According to r2SCAN+rVV10, AgRh2F12 (P-1) has a C24 of 1.0 GPa, a C25 of -0.5 GPa, a C26 of -3.9 GPa, a C34 of 4.3 GPa, a C35 of 4.0 GPa and a C36 of -3.5 GPa.